DFT results

formula, space group, system, method, substitutional energy [eV]
orthorhombic Ba₄Ti₂PtO₁₀, "Cmce, no. 64", "Nb_Ti defect, 1 in 4", DFT (PBE), 1.54
InAl5N6, P3m1, "Si substituting for N (site 6 of 6), 1 in 24", MACE-MPA-0 (machine-learned potential), 4.56
Pb2ZrTiO6, P4mm, "Bi substituting for Pb, 1 in 6", SevenNet-0 (machine-learned potential), 0.84
corundum-type In₂O₃, -, "Si_In defect, 1 in 12", PET-OMat-S (machine-learned potential), -1.14